Calculated properties

dried amorphous SiO2, with strained, exposed Si and 1.4 free OH per nm², N atom (bonded to C and N) of intact adsorbed 1,2,4-triazole, coverage 0.69 per nm²; HSE06 ΔSCF on r2SCAN+rVV10 geometries (remark: not checked against measurements; one small patch, and a learned potential made the glass; the surface is metastable, as it has a lower form; less sure, as electrons probably drifted into a level that the hole pulls down); core-level N 1s binding-energy shift (relative to N bonded to C and N in gaseous triazole): 1.49 eV